DFT results

Calculations on Si diffusion along the Σ11 [1-10] symmetric tilt boundary with a (113) boundary plane in fcc Cu with RPBE (remark: the same calculation in r2SCAN missed its lab check) yield a ΔE_seg (reference: most stable solute site in bulk Cu, negative = segregation favored) of -0.06 eV.